{"formula": "amorphous gallium zinc oxide with an atomic Ga:Zn ratio of 1:5", "case": "O atom (bonded to 4 Zn; 3.16 Å from the defect) at an O vacancy holding one H (charge +1; as H on metal; the missing O was bonded to 2 Ga and 1 Zn; nearest metals Ga at 1.7 Å, Zn at 2.0 Å, Ga at 2.9 Å, Zn at 3.1 Å and Ga at 3.4 Å)", "xc": "HSE06 on r2SCAN geometries", "remark": "such values missed their lab check; a learned potential made the glass", "oxygen-17 quadrupolar coupling C_Q [MHz]": 2.45}
{"formula": "amorphous gallium zinc oxide with an atomic Ga:Zn ratio of 5:1", "case": "O atom (bonded to 3 Ga; 3.45 Å from the defect) at an O vacancy holding one H (charge -1; as H on metal; the missing O was bonded to 2 Ga and 1 Zn; nearest metals Ga at 1.4 Å, Ga at 1.8 Å, Zn at 2.8 Å, Ga at 3.2 Å and Ga at 3.3 Å)", "xc": "LAK on r2SCAN geometries", "remark": "such values missed their lab check; a learned potential made the glass; metals trap two of the electrons", "oxygen-17 quadrupolar coupling C_Q [MHz]": 4.92}
{"formula": "amorphous form of Ga2O3", "case": "O atom (bonded to 2 Ga; to 3 Ga without the defect; 3.41 Å from the defect) at an O vacancy (charge 0; the missing O was bonded to 4 Ga; nearest metals Ga at 1.2 Å, Ga at 1.7 Å, Ga at 2.2 Å, Ga at 2.5 Å and Ga at 3.5 Å)", "xc": "LAK on r2SCAN geometries", "remark": "such values missed their lab check; a learned potential made the glass", "oxygen-17 quadrupolar coupling C_Q [MHz]": 4.91}
{"formula": "amorphous indium zinc oxide with an atomic In:Zn ratio of 2:1", "case": "O atom (bonded to 1 In and 3 Zn; 3.53 Å from the defect) at an O vacancy (charge +2; the missing O was bonded to 2 In and 1 Zn; nearest metals In at 2.4 Å, Zn at 2.6 Å, In at 2.8 Å, In at 3.0 Å and In at 3.1 Å)", "xc": "HSE06 on r2SCAN geometries", "remark": "such values missed their lab check; a learned potential made the glass", "oxygen-17 quadrupolar coupling C_Q [MHz]": -1.25}
{"formula": "amorphous phase of In-Ga-Zn-O with 3:1:1 cation stoichiometry", "case": "O atom (bonded to 2 In and 1 Ga at 1.83 to 2.25 Å), defect-free, quenched sample 5", "xc": "LAK on r2SCAN geometries", "remark": "such values missed their lab check; a learned potential made the glass", "oxygen-17 quadrupolar coupling C_Q [MHz]": -5.23}
{"formula": "amorphous indium zinc oxide with an atomic In:Zn ratio of 5:1", "case": "O atom (bonded to 4 In; 3.60 Å from the defect) at an O vacancy (charge 0; the missing O was bonded to 3 In; nearest metals In at 1.5 Å, In at 1.9 Å, In at 2.7 Å, In at 2.8 Å and Zn at 2.9 Å)", "xc": "LAK on r2SCAN geometries", "remark": "such values missed their lab check; a learned potential made the glass", "oxygen-17 quadrupolar coupling C_Q [MHz]": 1.85}
{"formula": "amorphous phase of In-Ga-Zn-O with 2:1:2 cation stoichiometry", "case": "O atom (bonded to 2 In and 2 Ga; 2.72 Å from the defect) at an O vacancy with one H 3.2 Å away (charge -1; as H on metal; the missing O was bonded to 1 In, 1 Ga and 2 Zn; the metals nearest to the vacant site are Ga at 1.5 Å, In at 1.9 Å, Zn at 2.2 Å, In at 3.0 Å and In at 3.6 Å)", "xc": "HSE06 on r2SCAN geometries", "remark": "such values missed their lab check; a learned potential made the glass; metals trap two of the electrons, and in HSE06 such forms are almost never as stable as charge +1", "oxygen-17 quadrupolar coupling C_Q [MHz]": -2.76}
{"formula": "amorphous In-Ga oxide (In:Ga = 1:2)", "case": "O atom (neighbours Ga at 1.88 Å (which has 4 O), Ga at 1.96 Å (6 O), Ga at 2.12 Å (4 O), In at 2.24 Å (6 O); 2.52 Å from the defect) at an O vacancy holding two H (charge 0; as two H on metals; the missing O was bonded to 3 Ga; nearest metals Ga at 1.9 Å, Ga at 2.3 Å, Ga at 2.4 Å, Ga at 2.9 Å and Ga at 3.0 Å)", "xc": "LAK on r2SCAN geometries", "remark": "such values missed their lab check; a learned potential made the glass; the sign means little, as η is near 1", "oxygen-17 quadrupolar coupling C_Q [MHz]": -2.21, "electric-field-gradient (EFG) asymmetry η": 0.99}
{"formula": "amorphous In-Ga-Zn oxide (In:Ga:Zn = 1:1:2)", "case": "O atom (bonded to 4 Zn; 3.33 Å from the defect) at interstitial H (charge -1; as a hydroxyl; nearest metals Zn at 2.4 Å, Zn at 2.5 Å, Zn at 2.5 Å, Ga at 2.5 Å and Zn at 2.9 Å)", "xc": "LAK on r2SCAN geometries", "remark": "such values missed their lab check; a learned potential made the glass; it may ionize in a larger cell; metals trap two of the electrons, and in HSE06 such forms are almost never as stable as charge +1", "oxygen-17 quadrupolar coupling C_Q [MHz]": 1.51}
{"formula": "amorphous indium gallium oxide with an atomic In:Ga ratio of 1:5", "case": "O atom (neighbours Ga at 1.86 Å (which has 4 O), Ga at 2.00 Å (5 O), Ga at 2.05 Å (5 O), In at 2.42 Å (6 O); 2.88 Å from the defect) at interstitial H (charge -1; as H on metal; nearest metals Ga at 1.9 Å, In at 1.9 Å, Ga at 3.0 Å, Ga at 3.2 Å and Ga at 3.5 Å)", "xc": "LAK on r2SCAN geometries", "remark": "such values missed their lab check; a learned potential made the glass; usually not the lowest form at this charge", "oxygen-17 quadrupolar coupling C_Q [MHz]": 2.70, "electric-field-gradient (EFG) asymmetry η": 0.65}
{"formula": "amorphous In-Ga-Zn oxide (In:Ga:Zn = 1:4:1)", "case": "O atom (neighbours Ga at 1.83 Å (which has 4 O), Ga at 1.92 Å (5 O), In at 2.12 Å (6 O); 3.65 Å from the defect) at an O vacancy (charge 0; the missing O was bonded to 1 In and 2 Ga; nearest metals In at 1.2 Å, Ga at 1.6 Å, Ga at 3.2 Å, Ga at 3.3 Å and Ga at 3.4 Å)", "xc": "HSE06 on r2SCAN geometries", "remark": "such values missed their lab check; a learned potential made the glass; includes a lasting rearrangement of the glass", "oxygen-17 quadrupolar coupling C_Q [MHz]": 4.95, "electric-field-gradient (EFG) asymmetry η": 0.53}
{"formula": "amorphous indium gallium oxide with an atomic In:Ga ratio of 3:1", "case": "O atom (bonded to 3 In at 2.05 to 2.10 Å), defect-free, quenched sample 7", "xc": "r2SCAN with semicore states", "remark": "such values missed their lab check; a learned potential made the glass", "oxygen-17 quadrupolar coupling C_Q [MHz]": 4.47}
{"formula": "amorphous gallium zinc oxide with an atomic Ga:Zn ratio of 2:1", "case": "O atom (bonded to 2 Ga and 1 Zn at 1.84 to 1.91 Å), defect-free, quenched sample 8", "xc": "r2SCAN with semicore states", "remark": "such values missed their lab check; a learned potential made the glass", "oxygen-17 quadrupolar coupling C_Q [MHz]": 5.02}
{"formula": "amorphous indium zinc oxide with an atomic In:Zn ratio of 1:3", "case": "O atom (bonded to 1 In and 3 Zn; 3.47 Å from the defect) at an O vacancy (charge +2; the missing O was bonded to 4 Zn; nearest metals Zn at 1.5 Å, Zn at 1.9 Å, Zn at 2.8 Å, Zn at 2.9 Å and Zn at 3.0 Å)", "xc": "LAK on r2SCAN geometries", "remark": "such values missed their lab check; a learned potential made the glass; includes a lasting rearrangement of the glass", "oxygen-17 quadrupolar coupling C_Q [MHz]": 1.49}
{"formula": "amorphous phase of In-Ga-Zn-O with 2:1:3 cation stoichiometry", "case": "O atom (bonded to 2 In and 2 Zn; 2.83 Å from the defect) at an O vacancy (charge +2; the missing O was bonded to 2 In and 1 Zn; nearest metals Zn at 2.3 Å, In at 2.3 Å, In at 2.8 Å, In at 3.1 Å and In at 3.2 Å)", "xc": "LAK on r2SCAN geometries", "remark": "such values missed their lab check; a learned potential made the glass", "oxygen-17 quadrupolar coupling C_Q [MHz]": 3.93}
{"formula": "amorphous phase of In-Ga-Zn-O with 4:1:1 cation stoichiometry", "case": "O atom (bonded to 2 In and 1 Ga; 2.85 Å from the defect) at an O vacancy holding two H (charge +2; as one H on metal and a hydroxyl; the missing O was bonded to 3 In and 1 Zn; nearest metals In at 2.1 Å, In at 2.3 Å, Zn at 2.3 Å, In at 2.6 Å and Ga at 3.3 Å)", "xc": "LAK on r2SCAN geometries", "remark": "such values missed their lab check; a learned potential made the glass", "oxygen-17 quadrupolar coupling C_Q [MHz]": 2.78}
{"formula": "amorphous gallium zinc oxide with an atomic Ga:Zn ratio of 1:1", "case": "O atom (bonded to 2 Ga and 2 Zn; 2.62 Å from the defect) at interstitial H (charge -1; as a hydroxyl; nearest metals Zn at 2.4 Å, Ga at 2.4 Å, Zn at 2.4 Å, Zn at 2.6 Å and Ga at 3.2 Å)", "xc": "DFT-r2SCAN", "remark": "such values missed their lab check; a learned potential made the glass; metals trap two of the electrons; includes a lasting rearrangement of the glass", "oxygen-17 quadrupolar coupling C_Q [MHz]": -3.27, "electric-field-gradient (EFG) asymmetry η": 0.66}
{"formula": "amorphous phase of In-Ga-Zn-O with 5:1:6 cation stoichiometry", "case": "O atom (bonded to 2 In, 1 Ga and 1 Zn; 2.94 Å from the defect) at interstitial H (charge +1; as a hydroxyl; nearest metals In at 2.5 Å, In at 2.6 Å, In at 2.7 Å, Ga at 2.7 Å and Zn at 3.0 Å)", "xc": "DFT-r2SCAN", "remark": "such values missed their lab check; a learned potential made the glass; the sign means little, as η is near 1", "oxygen-17 quadrupolar coupling C_Q [MHz]": 2.75, "electric-field-gradient (EFG) asymmetry η": 0.98}
{"formula": "low-density amorphous InGaZnO4 (5.24 g/cm³)", "case": "O atom (bonded to 1 In, 1 Ga and 1 Zn; 3.73 Å from the defect) at interstitial H (charge +1; as a hydroxyl; nearest metals Zn at 2.5 Å, Zn at 2.6 Å, Ga at 3.3 Å, Zn at 3.4 Å and In at 3.4 Å)", "xc": "HSE06 on r2SCAN geometries", "remark": "such values missed their lab check; a learned potential made the glass; includes a lasting rearrangement of the glass", "oxygen-17 quadrupolar coupling C_Q [MHz]": 5.58}
{"formula": "amorphous In-Ga-Zn oxide (In:Ga:Zn = 2:1:1)", "case": "O atom (bonded to 3 In; to 4 In without the defect; 3.32 Å from the defect) at an O vacancy holding two H (charge 0; as two H on metals; the missing O was bonded to 1 In, 2 Ga and 1 Zn; nearest metals Ga at 1.7 Å, Zn at 1.8 Å, In at 2.2 Å, Ga at 3.1 Å and In at 3.7 Å)", "xc": "HSE06 on r2SCAN geometries", "remark": "such values missed their lab check; a learned potential made the glass", "oxygen-17 quadrupolar coupling C_Q [MHz]": 3.26}
{"formula": "amorphous indium gallium oxide with an atomic In:Ga ratio of 1:1", "case": "O atom (bonded to 1 In and 2 Ga; 3.50 Å from the defect) at an O vacancy (charge 0; the missing O was bonded to 3 In and 1 Ga; nearest metals In at 1.7 Å, In at 2.0 Å, In at 2.4 Å, Ga at 2.4 Å and Ga at 3.4 Å)", "xc": "LAK on r2SCAN geometries", "remark": "such values missed their lab check; a learned potential made the glass", "oxygen-17 quadrupolar coupling C_Q [MHz]": 4.65}
{"formula": "amorphous indium gallium oxide with an atomic In:Ga ratio of 2:1", "case": "O atom (bonded to 3 In and 1 Ga; 2.79 Å from the defect) at an O vacancy holding one H (charge -1; as H on metal; the missing O was bonded to 2 In and 2 Ga; nearest metals In at 1.9 Å, Ga at 2.1 Å, In at 2.2 Å, Ga at 2.3 Å and Ga at 3.4 Å)", "xc": "DFT-r2SCAN", "remark": "such values missed their lab check; a learned potential made the glass; it may ionize in a larger cell; metals trap two of the electrons, and in HSE06 such forms are almost never as stable as charge +1; includes a lasting rearrangement of the glass", "oxygen-17 quadrupolar coupling C_Q [MHz]": 3.03, "electric-field-gradient (EFG) asymmetry η": 0.80}
{"formula": "amorphous phase of In-Ga-Zn-O with 5:1:3 cation stoichiometry", "case": "O atom (bonded to 3 In and 1 Zn; 2.83 Å from the defect) at interstitial H (charge -1; as H on metal; nearest metals In at 2.0 Å, In at 2.0 Å, Zn at 2.6 Å, Zn at 3.0 Å and Ga at 3.2 Å)", "xc": "HSE06 on r2SCAN geometries", "remark": "such values missed their lab check; a learned potential made the glass; usually not the lowest form at this charge", "oxygen-17 quadrupolar coupling C_Q [MHz]": -1.50}
{"formula": "amorphous phase of In-Ga-Zn-O with 1:2:1 cation stoichiometry", "case": "O atom (bonded to 2 In and 2 Ga; 2.75 Å from the defect) at an O vacancy (charge 0; the missing O was bonded to 1 In and 2 Ga; nearest metals Ga at 1.5 Å, Ga at 1.8 Å, In at 2.9 Å, In at 2.9 Å and Zn at 3.2 Å)", "xc": "LAK on r2SCAN geometries", "remark": "such values missed their lab check; a learned potential made the glass", "oxygen-17 quadrupolar coupling C_Q [MHz]": -2.40}